Calculations on monoclinic Zn2Co4La3 [C2/m, monoclinic] with DFT (r2SCAN) yield a Drude plasma frequency of 2.08 eV, an rms Fermi velocity ⟨v_F²⟩^(1/2) of 2.37 ×10⁵ m/s, an electrical resistivity times electron MFP of 29.8 ×10⁻¹⁶ Ω m², a ħω_p,min of 1.27 eV, a maximum plasma frequency of 2.90 eV and a resistivity–mean free path product along the best axis of 16.0 ×10⁻¹⁶ Ω m².
Calculations on orthorhombic RhZr3N [Cmcm, orthorhombic] with DFT (r2SCAN) yield a Drude plasma frequency of 3.11 eV, an rms Fermi velocity ⟨v_F²⟩^(1/2) of 3.47 ×10⁵ m/s, an electrical resistivity times electron MFP of 18.8 ×10⁻¹⁶ Ω m², a ħω_p,min of 2.79 eV, a maximum plasma frequency of 3.57 eV and a resistivity–mean free path product along the best axis of 14.3 ×10⁻¹⁶ Ω m².